Simulation summary

Task: estimate the RPBE//rev-vdW-DF2 result for Ni(tmeda) adsorbed on Al/Ni-terminated NiAl(110) (tmeda: tetramethylethylenediamine) (remark: the same calculation in rev-vdW-DF2 missed its lab check).
Answer: formation energy (reference phases: Ni(s), CH₄(g), NH₃(g), H₂(g)) 7.35 eV